Simulation summary

FeSi-type chromium monogermanide, at 6 GPa
functional: DFT (PBEsol)
volume: 12.6 Å³ per atom

HgZn3Se4 in I-42m
functional: DFT (r2SCAN)
volume: 24.1 Å³ per atom